When N on O's site next to interstitial Li in beta-Ga2O3 (space group C2/m) (charge +1, spin 1/2, on the O site with 3 Ga at a mean 1.87 Å, about C1 symmetry, nucleus: Li with 4 O at 1.74 to 2.22 Å and 2 Ga at 2.30 to 2.36 Å, part of the defect, 4.63 Å from the atom with the most spin) is calculated with HSE, the isotropic HFCC of ⁷Li is 0.22 MHz, the anisotropic ⁷Li hyperfine constant b (A∥ = a + 2b) is 0.32 MHz, the ⁷Li quadrupolar coupling constant CQ is -0.42 MHz, the asymmetry parameter η is 0.03 and the atomic spin population (Voronoi partitioning) is 0.000 electrons.
When a complex of a tin atom occupying a silicon lattice site and lithium in an interstitial position in quartz (SiO2) (space group P3221) (charge 0, spin 1/2, about C1 symmetry, nucleus: Li with 4 O at 1.83 to 2.00 Å and 1 Si at 2.59 Å, part of the defect, 2.9 Å from the atom with the most spin) is calculated with HSE, the isotropic HFCC of ⁷Li is 1.07 MHz, the anisotropic ⁷Li hyperfine constant b (A∥ = a + 2b) is 0.90 MHz, the ⁷Li quadrupolar coupling constant CQ is -0.14 MHz and the atomic spin population (Voronoi partitioning) is 0.002 electrons.